DFT results

PET-OMat-S (machine-learned potential) gives rhombohedral Ca3Cu7MgZn (#166) (ordering with R-3m symmetry, 100% of pairs unlike) a S-wave velocity of the polycrystalline material of 2.159 km s⁻¹ and a Debye temperature derived from elastic moduli of 278.6 K. r2SCAN-L predicts that LaFeNb2O7Cl (P4/mmm) has a net magnetic moment μ of 0.3 μ_B/atom. r2SCAN predicts that tetragonal NbAl8 (#139) has an a-axis lattice constant of 8.718 Å, a c-axis length of 3.805 Å, a ρ_calc of 3.546 g/cm³ and an average distance from each atom to its closest neighbor of 2.784 Å. WC predicts that monoclinic ordered MgNi5As1.5P0.5 (#5) ((010) plane strained biaxially by +3%, remaining dimensions unchanged) has a density of states N(E) averaged over approximately EF ± 0.4 eV of 0.687 states/eV per atom. HSE06 predicts that cubic LiCoC4O4 (#215) (pressure: 8 GPa) has an average volume per atom of 15 Å³ per atom. HSE06 predicts that monoclinic Ca2CoBiO6 (#12) has a theoretical Eg (direct) of 2.095 eV. PBEsol predicts that tetragonal SiO2 (#141) has a ρ_calc of 3.844 g/cm³, an average distance from each atom to its closest neighbor of 1.766 Å, an a-axis lattice constant of 3.501 Å, a c-axis length of 8.471 Å and a mean distance d_avg of the 6 nearest atoms from the Si site of 1.779 Å. As measured, SiO2 (amorphous, fused quartz glass) has a density of 2.2 g/cm³ (293 K). r2SCAN+rVV10 predicts that orthorhombic ScSiSe3 (#36) (lattice fixed to that of ScGeSe3) has a theoretical band-gap energy of 0.0 eV.